Relaxed structures from a DFT study of these cases:
- P on Si's site with added H near the interface of SiO2 on the polar faces of 4H-SiC
- P on Si's site near the interface of SiO2 on the polar faces of 4H-SiC

They can include metastable forms and reference structures, such as a clean host or a free molecule. Learned potentials proposed many of the starting structures, and made any amorphous part.

A periodic cell (C91H8O63PSi119, charge -1), relaxed in r2SCAN:
282
Lattice="11.0972 0 0 -0.4268 11.089 0 -0.8096 0.6209 25.9901" pbc="T T T"
C 4.059 4.632 0.484
C 4.928 1.632 0.627
C 3.169 7.622 0.608
C 10.848 0.107 0.743
C 7.958 1.037 0.714
C 1.883 2.379 0.737
C 0.969 5.296 0.706
C 6.157 6.859 0.677
C 8.273 9.022 0.681
C 2.314 10.556 0.737
C 10.011 3.047 0.763
C 7.031 3.885 0.755
C 9.18 6.061 0.795
C 0.18 8.284 0.78
C 5.301 9.813 0.759
Si 3.623 2.895 1.215
Si 2.751 5.849 1.151
Si 6.594 2.17 1.328
Si 5.737 5.125 1.274
Si 7.852 7.316 1.333
Si 4.876 8.082 1.311
Si 1.892 8.813 1.323
Si 7.031 10.318 1.25
Si 4.031 11.039 1.342
Si 1.456 0.658 1.36
Si 0.602 3.574 1.365
Si 8.735 4.312 1.373
Si -0.228 6.58 1.415
Si 9.98 9.494 1.357
Si 9.63 1.36 1.476
C 3.618 2.893 3.139
C 2.748 5.837 3.102
C 1.466 0.665 3.237
C 6.594 2.146 3.213
C 0.616 3.604 3.241
C 8.735 4.35 3.243
C 5.728 5.105 3.171
C 7.876 7.314 3.211
C 4.878 8.068 3.19
C 1.902 8.801 3.208
C 9.998 9.517 3.235
C 7.033 10.309 3.168
C 4.034 11.033 3.218
C 9.6 1.384 3.309
C -0.223 6.566 3.265
Si 6.17 0.425 3.844
Si 3.183 1.174 3.839
Si 5.308 3.38 3.823
Si 2.338 4.118 3.802
Si 7.438 5.589 3.837
Si 4.448 6.335 3.8
Si 1.495 7.067 3.832
Si 6.592 8.567 3.814
Si 3.605 9.303 3.842
Si 0.208 1.891 3.906
Si 8.297 2.628 3.876
Si 10.444 4.84 3.877
Si 9.583 7.8 3.869
Si 0.615 10.024 3.86
Si 8.726 10.747 3.881
C 6.17 0.412 5.736
C 3.182 1.169 5.738
C 5.312 3.37 5.719
C 2.341 4.115 5.709
C 7.442 5.592 5.724
C 4.454 6.336 5.696
C 1.494 7.069 5.725
C 9.591 7.805 5.745
C 6.592 8.562 5.705
C 3.607 9.3 5.728
C 0.617 10.03 5.748
C 0.199 1.893 5.779
C 8.296 2.628 5.756
C 10.442 4.846 5.754
C 8.725 10.752 5.759
Si 5.726 5.102 6.337
Si 7.871 7.329 6.34
Si 4.886 8.062 6.338
Si 1.481 0.665 6.393
Si 9.577 1.392 6.38
Si 6.585 2.132 6.371
Si 3.613 2.887 6.375
Si 0.639 3.625 6.372
Si 8.726 4.36 6.365
Si 2.765 5.832 6.357
Si -0.215 6.577 6.362
Si 1.905 8.802 6.363
Si 10.01 9.529 6.389
Si 7.018 10.271 6.38
Si 4.034 11.02 6.374
C 0.643 3.627 8.248
C 8.729 4.361 8.242
C 5.724 5.1 8.21
C 2.76 5.827 8.242
C -0.212 6.583 8.238
C 7.873 7.339 8.204
C 4.888 8.057 8.221
C 1.903 8.806 8.24
C 1.48 0.67 8.281
C 9.574 1.39 8.252
C 6.582 2.123 8.255
C 3.617 2.879 8.275
C 10.013 9.534 8.275
C 7.019 10.274 8.266
C 4.032 11.015 8.265
Si 10.037 3.109 8.85
Si 6.989 3.861 8.838
Si 9.158 6.122 8.829
Si 6.177 6.82 8.832
Si 7.87 0.906 8.919
Si 4.884 1.639 8.939
Si 1.911 2.401 8.919
Si 4.038 4.607 8.905
Si 1.058 5.349 8.904
Si 3.176 7.56 8.851
Si 0.208 8.302 8.898
Si 8.295 9.043 8.9
Si 5.31 9.777 8.894
Si 2.335 10.519 8.907
Si -0.662 11.267 8.905
C 10.047 3.102 10.711
C 6.978 3.86 10.692
C 9.149 6.136 10.681
C 6.165 6.832 10.703
C 3.195 7.564 10.722
C 7.868 0.903 10.832
C 1.911 2.412 10.823
C 4.044 4.609 10.817
C 1.059 5.351 10.812
C 0.214 8.3 10.79
C 8.296 9.044 10.801
C 5.301 9.729 10.795
C 2.332 10.52 10.8
C -0.664 11.279 10.793
C 4.884 1.627 10.868
Si 8.727 4.366 11.112
Si 1.478 0.677 11.413
Si 5.764 5.114 11.417
Si -0.254 6.569 11.402
Si 7.863 7.317 11.429
P 4.881 7.994 11.357
Si 1.925 8.798 11.44
Si 10.02 9.545 11.397
Si 9.586 1.425 11.458
Si 6.606 2.161 11.454
Si 3.607 2.898 11.501
Si 0.609 3.63 11.459
Si 2.782 5.855 11.462
Si 7.011 10.25 11.488
Si 4.023 10.966 11.512
C 8.74 4.36 12.836
C 1.485 0.689 13.268
C 5.811 5.131 13.313
C -0.277 6.547 13.299
C 7.885 7.302 13.347
C 1.916 8.804 13.324
C 10.024 9.572 13.256
C 9.597 1.469 13.429
C 6.627 2.191 13.373
C 0.579 3.644 13.411
C 2.809 5.895 13.359
C 7.025 10.281 13.39
C 4.023 10.985 13.433
C 3.589 2.936 13.458
Si 7.64 5.462 13.827
Si 8.361 2.893 13.884
Si 10.204 4.808 13.856
Si 1.438 7.084 13.905
Si 9.61 7.833 13.861
Si 0.627 10.05 13.885
Si 8.747 10.795 13.944
Si 6.17 0.442 13.985
Si 3.174 1.16 13.968
Si 0.24 1.891 14.002
Si 5.356 3.424 13.963
Si 2.268 4.227 14.04
Si 4.565 6.372 14.071
C 4.937 8.113 14.156
Si 6.643 8.548 14.182
Si 3.57 9.23 14.238
C 8.734 4.411 15.16
H 1.283 7.112 15.356
O 9.693 7.997 15.494
O 0.608 10.248 15.526
O 6.057 0.495 15.605
O 2.955 1.044 15.602
O 5.535 3.474 15.612
O 8.858 10.587 15.584
O 0.447 1.688 15.67
O 2.008 4.478 15.665
O 4.643 5.894 15.653
O 7.196 8.618 15.761
O 3.01 9.132 15.83
Si 1.535 0.544 16.227
H 8.723 4.444 16.246
Si 8.688 9.078 16.19
Si 5.145 4.703 16.587
H 10.399 1.767 17.067
Si 2.416 5.086 17.12
Si 6.211 0.827 17.16
O 2.478 6.702 17.167
Si 2.996 8.254 17.192
O 7.457 1.844 17.334
O 3.838 4.385 17.497
O 6.25 5.11 17.696
O 4.895 1.567 17.775
O 4.513 8.243 17.758
O 8.969 9.024 17.764
O 1.259 11.444 17.826
O 10.033 1.57 17.943
O 6.05 10.493 17.897
O 1.472 4.538 18.33
O 1.996 8.977 18.255
Si 8.628 2.189 18.389
O 8.751 3.808 18.554
Si 5.577 9.107 18.591
O 8.961 6.525 18.725
O 6.823 8.134 18.932
Si 8.436 8.05 18.936
Si 1.453 10.305 18.993
Si 4.525 2.229 19.212
Si 5.861 5.023 19.3
O 2.946 2.548 19.368
Si 8.7 5.121 19.502
O 5.41 3.506 19.609
Si 1.847 3.685 19.667
H 4.843 5.992 19.7
O 0.025 10.108 19.714
O 8.184 1.47 19.776
O 4.87 9.524 19.981
O 0.481 3.009 20.225
O 7.221 5.26 20.15
O 2.503 10.651 20.207
O 4.976 1.124 20.294
O 9.009 8.633 20.325
O 9.788 4.923 20.678
Si 4.065 10.727 20.672
O 2.403 4.66 20.875
Si 10.059 9.737 20.864
Si 8.649 1.206 21.292
Si -0.549 3.641 21.316
O 9.231 11.028 21.381
O 9.473 2.53 21.752
O 1.043 6.723 21.75
O -0.249 9.051 22.105
O 7.321 0.965 22.206
Si 1.636 5.268 22.171
O 4.526 10.635 22.228
O 0.391 4.249 22.515
Si 0.182 7.653 22.758
Si 5.61 11.52 23.059
O 9.954 6.805 23.194
O 2.53 5.529 23.497
O 5.198 1.56 23.822
O 1.132 7.919 24.049
O 8.829 4.458 24.081
O 4.095 3.7 24.202
O 9.767 2.029 24.305
O 5.081 5.987 24.292
O 3.931 8.176 24.251
O 6.671 8.249 24.256
O 2.387 10.115 24.317
O 8.708 10.37 24.319
O 6.165 10.661 24.299
O -0.004 11.23 24.315
O 2.606 1.586 24.352
Si 9.585 5.875 24.455
Si 3.676 5.179 24.591
Si 4.06 2.206 24.737
Si 5.319 7.511 24.802
Si 2.439 8.56 24.753
Si 7.314 9.669 24.821
Si 1.495 11.316 24.887
Si 9.631 11.621 24.871
Si 8.796 3.12 25.028
O 7.442 2.141 25.304
O -0.098 5.66 25.266
O 8.539 6.757 25.335
H 0.99 3.012 25.633
H 6.256 4.493 25.651
H -0.65 8.858 25.675
H 4.46 10.447 25.657

A periodic cell (C91H8O63PSi119, charge -1), relaxed in r2SCAN:
282
Lattice="11.0972 0 0 -0.4268 11.089 0 -0.8096 0.6209 25.9901" pbc="T T T"
C 4.059 4.634 0.502
C 4.931 1.633 0.641
C 3.168 7.624 0.622
C 7.959 1.04 0.731
C 0.97 5.3 0.723
C 6.155 6.861 0.695
C 8.273 9.026 0.694
C 10.848 0.11 0.756
C 1.884 2.381 0.753
C 10.012 3.05 0.778
C 7.031 3.888 0.772
C 9.181 6.065 0.809
C 0.181 8.287 0.795
C 5.302 9.814 0.776
C 2.315 10.559 0.751
Si 3.624 2.897 1.233
Si 2.752 5.852 1.17
Si 6.594 2.174 1.346
Si 5.736 5.128 1.294
Si 7.852 7.32 1.349
Si 4.875 8.084 1.331
Si 1.893 8.817 1.34
Si 7.031 10.32 1.269
Si 1.457 0.66 1.375
Si 0.604 3.577 1.381
Si 8.735 4.316 1.387
Si -0.227 6.583 1.432
Si 9.981 9.498 1.373
Si 4.032 11.041 1.359
Si 9.631 1.363 1.491
C 2.749 5.842 3.121
C 6.592 2.149 3.23
C 3.618 2.897 3.157
C 5.726 5.11 3.19
C 7.874 7.317 3.228
C 4.876 8.07 3.211
C 1.903 8.804 3.225
C 7.032 10.31 3.185
C 4.033 11.034 3.234
C 1.466 0.667 3.252
C 9.6 1.387 3.323
C 0.617 3.608 3.256
C 8.734 4.354 3.257
C -0.223 6.57 3.282
C 9.998 9.519 3.251
Si 5.308 3.385 3.844
Si 2.339 4.125 3.822
Si 4.447 6.34 3.826
Si 6.589 8.57 3.837
Si 6.169 0.427 3.861
Si 3.182 1.177 3.855
Si 0.208 1.894 3.919
Si 8.296 2.631 3.89
Si 10.443 4.842 3.892
Si 7.436 5.593 3.855
Si 1.495 7.07 3.851
Si 9.58 7.803 3.887
Si 3.605 9.305 3.865
Si 0.617 10.025 3.878
Si 8.725 10.749 3.897
C 6.168 0.415 5.749
C 5.311 3.38 5.741
C 2.342 4.125 5.73
C 7.44 5.594 5.742
C 4.452 6.343 5.726
C 1.491 7.072 5.743
C 6.589 8.564 5.732
C 3.182 1.171 5.751
C 0.199 1.897 5.79
C 8.295 2.63 5.767
C 10.441 4.848 5.767
C 9.584 7.806 5.765
C 3.606 9.302 5.754
C 0.619 10.029 5.768
C 8.723 10.754 5.773
Si 1.481 0.668 6.405
Si 9.577 1.394 6.391
Si 6.583 2.135 6.385
Si 3.611 2.89 6.389
Si 0.638 3.628 6.386
Si 8.725 4.359 6.378
Si 5.728 5.111 6.369
Si 2.762 5.844 6.389
Si -0.218 6.577 6.377
Si 7.863 7.326 6.365
Si 4.884 8.068 6.38
Si 1.905 8.798 6.39
Si 10.009 9.531 6.402
Si 7.014 10.276 6.403
Si 4.035 11.025 6.396
C 8.728 4.358 8.25
C 5.726 5.116 8.249
C -0.215 6.582 8.249
C 7.861 7.332 8.235
C 1.477 0.67 8.29
C 9.575 1.393 8.258
C 6.579 2.125 8.261
C 3.611 2.884 8.279
C 0.643 3.63 8.258
C 2.759 5.847 8.284
C 4.888 8.072 8.268
C 1.905 8.798 8.273
C 10.011 9.535 8.282
C 7.016 10.278 8.281
C 4.03 11.021 8.279
Si 9.158 6.115 8.836
Si 7.871 0.913 8.928
Si 1.909 2.402 8.929
Si 10.038 3.108 8.859
Si 6.988 3.856 8.853
Si 4.03 4.605 8.926
Si 1.053 5.348 8.927
Si 6.159 6.845 8.891
Si 3.196 7.579 8.917
Si 0.199 8.301 8.907
Si 8.292 9.048 8.91
Si 2.334 10.524 8.92
Si -0.665 11.267 8.913
Si 4.879 1.646 8.95
Si 5.31 9.794 8.971
C 10.05 3.098 10.716
C 6.978 3.845 10.697
C 9.151 6.122 10.683
C 7.887 0.923 10.833
C 1.903 2.409 10.833
C 4.029 4.59 10.816
C 1.053 5.341 10.826
C 6.179 6.815 10.785
C 3.17 7.569 10.817
C 0.2 8.294 10.797
C 8.296 9.048 10.802
C 5.317 9.824 10.808
C 2.328 10.53 10.806
C -0.667 11.275 10.802
C 4.871 1.656 10.874
Si 8.72 4.352 11.113
Si 1.475 0.676 11.415
Si 5.739 5.093 11.429
Si -0.254 6.555 11.405
Si 7.88 7.314 11.403
Si 1.902 8.816 11.429
Si 10.011 9.544 11.402
Si 6.98 10.267 11.431
Si 9.584 1.428 11.455
Si 6.603 2.159 11.452
Si 3.598 2.898 11.503
Si 0.604 3.627 11.461
Si 2.802 5.841 11.499
Si 4.051 10.971 11.466
P 4.779 7.566 11.687
C 8.742 4.335 12.837
C 1.474 0.676 13.274
C 5.846 5.043 13.297
C -0.295 6.534 13.309
C 7.891 7.272 13.301
C 1.881 8.796 13.305
C 10.016 9.557 13.274
C 7.025 10.28 13.332
C 9.585 1.451 13.435
C 6.621 2.162 13.391
C 0.561 3.619 13.419
C 2.732 5.846 13.388
C 4.016 10.987 13.403
C 3.579 2.924 13.471
C 4.921 8.085 13.484
Si 7.636 5.426 13.816
Si 4.538 6.28 13.817
Si 8.353 2.874 13.888
Si 10.196 4.788 13.862
Si 1.408 7.069 13.914
Si 9.59 7.814 13.857
Si 0.617 10.044 13.893
Si 8.726 10.78 13.929
Si 6.167 0.418 13.962
Si 3.165 1.151 13.961
Si 0.221 1.872 13.997
Si 5.354 3.396 13.979
Si 6.665 8.547 13.981
Si 3.555 9.243 14.047
Si 2.233 4.192 14.06
C 8.729 4.4 15.162
H 1.233 7.171 15.359
O 4.749 6.123 15.506
O 9.541 7.954 15.493
O 0.669 10.211 15.545
O 6.055 0.428 15.586
O 2.957 1.03 15.599
O 5.501 3.589 15.619
O 6.994 8.574 15.62
O 8.74 10.531 15.569
O 0.423 1.657 15.666
O 1.978 4.456 15.688
O 3.317 8.966 15.67
Si 8.494 9.021 16.138
Si 1.532 0.547 16.222
H 8.712 4.439 16.247
Si 5.168 4.915 16.492
Si 6.211 0.75 17.14
H 10.389 1.73 17.084
Si 2.402 5.131 17.103
O 2.44 6.748 17.107
Si 3.078 8.243 17.111
O 7.434 1.791 17.321
O 3.881 4.568 17.425
O 6.266 5.289 17.628
O 4.871 1.449 17.75
O 8.765 8.977 17.71
O 4.54 8.178 17.79
O 1.226 11.505 17.828
O 6.077 10.414 17.875
O 10.006 1.531 17.952
O 2.092 9.098 18.081
O 1.504 4.593 18.345
Si 8.598 2.158 18.378
O 8.723 3.779 18.517
Si 5.577 9.069 18.632
O 8.956 6.492 18.698
Si 8.393 7.998 18.935
Si 1.481 10.327 18.937
O 6.782 8.073 19.044
Si 4.554 2.22 19.142
Si 5.872 5.046 19.218
O 2.991 2.602 19.297
O 5.49 3.487 19.405
Si 8.692 5.086 19.475
Si 1.883 3.71 19.659
H 4.822 5.937 19.703
O 0.067 10.023 19.653
O 8.155 1.462 19.776
O 4.854 9.554 19.984
O 7.213 5.245 20.112
O 0.522 3.009 20.202
O 2.506 10.676 20.169
O 4.973 1.17 20.294
O 9.046 8.594 20.278
O 9.783 4.877 20.646
Si 4.06 10.77 20.666
Si 10.09 9.701 20.814
O 2.433 4.653 20.892
Si 8.665 1.175 21.274
Si -0.527 3.615 21.292
O 9.252 10.996 21.308
O 9.517 2.483 21.73
O 1.05 6.708 21.754
O -0.235 9.036 22.077
O 7.348 0.937 22.21
Si 1.645 5.256 22.179
O 4.517 10.673 22.222
O 0.397 4.233 22.498
Si 0.19 7.646 22.756
Si 5.62 11.528 23.065
O 9.962 6.802 23.2
O 2.523 5.519 23.515
O 5.219 1.575 23.831
O 1.137 7.923 24.047
O 8.833 4.462 24.094
O 4.098 3.702 24.218
O 9.766 2.034 24.314
O 5.076 5.989 24.308
O 3.933 8.18 24.265
O 6.673 8.248 24.274
O 2.386 10.116 24.33
O 8.706 10.378 24.327
O 6.159 10.654 24.3
O -0.002 11.237 24.328
O 2.62 1.582 24.361
Si 9.589 5.879 24.469
Si 3.674 5.178 24.61
Si 4.072 2.206 24.75
Si 5.318 7.513 24.82
Si 2.439 8.561 24.766
Si 7.313 9.672 24.834
Si 1.497 11.318 24.902
Si 9.631 11.626 24.884
Si 8.798 3.124 25.043
O 7.445 2.142 25.32
O -0.094 5.668 25.28
O 8.544 6.764 25.348
H 0.993 3.014 25.648
H 6.253 4.497 25.667
H -0.648 8.861 25.69
H 4.46 10.446 25.674

A periodic cell (C91H8O63PSi119, net moment 1 μB), relaxed in r2SCAN:
282
Lattice="11.0972 0 0 -0.4268 11.089 0 -0.8096 0.6209 25.9901" pbc="T T T"
C 4.059 4.634 0.499
C 4.931 1.633 0.639
C 3.169 7.625 0.621
C 7.959 1.041 0.732
C 0.971 5.3 0.722
C 6.157 6.862 0.695
C 8.275 9.027 0.696
C 2.316 10.56 0.75
C 10.849 0.11 0.757
C 1.886 2.381 0.753
C 10.012 3.051 0.778
C 7.032 3.889 0.77
C 9.182 6.065 0.807
C 0.182 8.288 0.796
C 5.302 9.815 0.777
Si 3.626 2.897 1.228
Si 2.754 5.852 1.163
Si 6.593 2.176 1.342
Si 5.736 5.128 1.289
Si 7.853 7.32 1.345
Si 4.876 8.084 1.327
Si 1.894 8.818 1.334
Si 7.032 10.32 1.264
Si 1.458 0.661 1.373
Si 0.604 3.577 1.377
Si 8.736 4.316 1.381
Si -0.228 6.585 1.429
Si 9.982 9.498 1.371
Si 4.031 11.043 1.353
Si 9.633 1.364 1.489
C 2.749 5.841 3.12
C 6.591 2.15 3.23
C 3.617 2.897 3.16
C 5.726 5.11 3.191
C 7.874 7.317 3.229
C 4.876 8.07 3.212
C 1.903 8.803 3.225
C 7.032 10.309 3.186
C 4.033 11.036 3.235
C 1.467 0.666 3.256
C 9.6 1.387 3.325
C 0.617 3.607 3.257
C 8.733 4.355 3.256
C -0.224 6.571 3.284
C 9.998 9.52 3.256
Si 5.307 3.385 3.835
Si 2.337 4.123 3.817
Si 7.435 5.593 3.848
Si 4.446 6.338 3.815
Si 1.495 7.069 3.845
Si 6.59 8.569 3.828
Si 6.17 0.427 3.854
Si 3.182 1.177 3.85
Si 0.208 1.893 3.914
Si 8.296 2.629 3.884
Si 10.444 4.842 3.885
Si 9.579 7.802 3.882
Si 3.604 9.305 3.856
Si 0.617 10.024 3.874
Si 8.723 10.75 3.893
C 5.311 3.378 5.743
C 2.34 4.121 5.733
C 7.439 5.592 5.743
C 4.45 6.338 5.725
C 1.489 7.069 5.744
C 6.588 8.562 5.733
C 6.167 0.414 5.751
C 3.183 1.168 5.759
C 0.198 1.893 5.793
C 8.295 2.628 5.767
C 10.44 4.845 5.767
C 9.58 7.803 5.77
C 3.604 9.299 5.754
C 0.62 10.025 5.773
C 8.721 10.751 5.778
Si 1.479 0.666 6.401
Si 9.576 1.393 6.386
Si 6.585 2.135 6.375
Si 3.61 2.889 6.383
Si 0.637 3.626 6.381
Si 8.725 4.357 6.367
Si 5.728 5.109 6.358
Si 2.757 5.841 6.377
Si -0.22 6.573 6.37
Si 7.86 7.323 6.36
Si 4.882 8.063 6.355
Si 1.905 8.793 6.382
Si 10.008 9.528 6.396
Si 7.011 10.276 6.391
Si 4.036 11.021 6.384
C 8.727 4.358 8.249
C 7.856 7.332 8.246
C 1.478 0.669 8.294
C 9.573 1.392 8.263
C 6.579 2.128 8.263
C 3.612 2.885 8.287
C 0.641 3.629 8.264
C 5.724 5.115 8.252
C 2.757 5.844 8.287
C -0.217 6.582 8.251
C 4.884 8.064 8.258
C 1.908 8.795 8.284
C 10.01 9.535 8.284
C 7.01 10.278 8.293
C 4.035 11.018 8.291
Si 6.993 3.86 8.843
Si 9.158 6.11 8.833
Si 7.87 0.921 8.918
Si 4.882 1.651 8.941
Si 1.908 2.401 8.927
Si 10.034 3.109 8.858
Si 4.03 4.607 8.92
Si 1.048 5.348 8.914
Si 6.155 6.838 8.877
Si 3.193 7.568 8.902
Si 0.197 8.3 8.904
Si 8.297 9.048 8.906
Si 5.305 9.776 8.906
Si 2.328 10.525 8.918
Si -0.666 11.266 8.911
C 10.044 3.102 10.723
C 6.982 3.863 10.698
C 9.147 6.122 10.686
C 7.865 0.922 10.834
C 1.907 2.413 10.834
C 4.033 4.607 10.828
C 1.052 5.357 10.828
C 6.125 6.873 10.812
C 3.245 7.586 10.847
C 0.206 8.294 10.795
C 8.298 9.051 10.801
C 5.293 9.728 10.849
C 2.323 10.528 10.81
C -0.67 11.275 10.803
C 4.885 1.637 10.869
Si 8.728 4.358 11.13
Si 1.466 0.682 11.42
Si 5.757 5.08 11.412
Si -0.27 6.569 11.416
Si 7.894 7.314 11.411
Si 1.893 8.816 11.436
Si 10.02 9.544 11.41
Si 9.587 1.429 11.467
Si 6.597 2.175 11.469
Si 3.602 2.892 11.511
Si 0.6 3.623 11.471
Si 2.767 5.83 11.472
P 4.899 8.058 11.464
Si 7.034 10.277 11.455
Si 4.004 11 11.495
C 8.734 4.338 12.856
C 1.475 0.675 13.277
C 5.812 5.077 13.28
C -0.291 6.535 13.313
C 7.899 7.27 13.295
C 4.912 8.049 13.334
C 1.871 8.794 13.305
C 10.014 9.562 13.281
C 7.017 10.28 13.336
C 9.581 1.453 13.441
C 6.615 2.176 13.401
C 0.561 3.625 13.421
C 2.776 5.857 13.372
C 4.018 10.978 13.409
C 3.578 2.918 13.474
Si 7.631 5.44 13.833
Si 8.352 2.874 13.919
Si 10.196 4.794 13.885
Si 4.546 6.28 13.916
Si 1.409 7.069 13.914
Si 9.594 7.818 13.856
Si 0.611 10.049 13.902
Si 8.729 10.782 13.945
Si 6.168 0.43 13.98
Si 3.157 1.148 13.973
Si 0.222 1.874 14
Si 5.342 3.411 13.972
Si 6.676 8.528 13.957
Si 3.544 9.225 14.023
Si 2.24 4.188 14.059
C 8.718 4.407 15.182
H 1.254 7.149 15.36
O 4.79 6.196 15.547
O 9.517 7.946 15.49
O 6.044 0.42 15.594
O 2.96 1.022 15.606
O 5.497 3.644 15.605
O 6.961 8.564 15.595
O 3.372 8.912 15.635
O 0.678 10.21 15.55
O 8.717 10.517 15.577
O 0.428 1.66 15.664
O 2.003 4.476 15.676
Si 8.463 9.005 16.141
Si 1.53 0.549 16.235
H 8.698 4.45 16.268
Si 5.188 4.943 16.523
H 10.393 1.751 17.104
Si 2.397 5.141 17.11
O 2.433 6.759 17.099
Si 3.094 8.244 17.111
Si 6.214 0.735 17.156
O 7.432 1.781 17.32
O 3.886 4.602 17.42
O 6.279 5.309 17.652
O 8.727 8.954 17.708
O 1.644 0.428 17.837
O 4.871 1.43 17.755
O 4.551 8.166 17.792
O 6.085 10.393 17.871
O 9.999 1.517 17.956
O 2.115 9.133 18.045
O 1.5 4.589 18.336
Si 8.592 2.148 18.386
O 8.717 3.77 18.516
Si 5.578 9.06 18.649
O 8.947 6.477 18.698
Si 8.384 7.98 18.949
Si 1.483 10.331 18.939
Si 4.557 2.213 19.144
O 6.773 8.058 19.073
Si 5.885 5.04 19.246
O 2.997 2.611 19.274
O 5.502 3.478 19.379
Si 8.701 5.072 19.483
O 0.069 9.998 19.636
Si 1.884 3.706 19.658
H 4.829 5.924 19.729
O 8.143 1.45 19.777
O 4.839 9.558 19.981
O 7.226 5.227 20.135
O 0.53 2.995 20.195
O 2.5 10.677 20.172
O 4.965 1.171 20.303
O 9.053 8.581 20.276
O 9.802 4.865 20.64
Si 4.053 10.771 20.678
Si -1.001 9.69 20.81
O 2.436 4.653 20.882
Si 8.666 1.163 21.275
Si -0.516 3.6 21.293
O 9.256 10.986 21.292
O 9.522 2.471 21.722
O 1.051 6.701 21.748
O -0.225 9.031 22.071
O 7.352 0.924 22.211
Si 1.65 5.252 22.177
O 4.519 10.667 22.226
O 0.409 4.219 22.494
Si 0.196 7.641 22.755
Si 5.622 11.523 23.07
O 9.966 6.8 23.197
O 2.53 5.517 23.508
O 5.22 1.575 23.826
O 1.144 7.918 24.043
O 8.834 4.463 24.093
O 4.105 3.702 24.216
O 9.764 2.034 24.312
O 5.08 5.991 24.306
O 3.937 8.184 24.264
O 6.677 8.248 24.273
O 2.386 10.117 24.326
O 8.707 10.378 24.326
O 6.158 10.653 24.308
O -0.002 11.24 24.326
O 2.62 1.584 24.358
Si 9.59 5.88 24.467
Si 3.678 5.178 24.606
Si 4.073 2.207 24.746
Si 5.321 7.514 24.817
Si 2.442 8.563 24.763
Si 7.316 9.671 24.833
Si 1.498 11.32 24.898
Si 9.632 11.628 24.883
Si 8.797 3.125 25.041
O 7.444 2.143 25.321
O -0.093 5.667 25.281
O 8.549 6.769 25.348
H 0.994 3.014 25.648
H 6.253 4.498 25.666
H -0.649 8.862 25.691
H 4.459 10.446 25.675
